First-principles data

Co3CuO8Pd4 [R-3m, no. 166] by r2SCAN meta-GGA => magnetic moment 0.10 μB per atom
ordered CsMg0.5Cd0.5P [P-4m2, no. 115], indium-on-cadmium substitution, 1 of 8 replaced by r2SCAN meta-GGA => substitutional energy 0.71 eV